r²SCAN gives Ce2IrIn8 (#123) a ρλ figure of merit along the worst transport axis of 42.7 ×10⁻¹⁶ Ω m².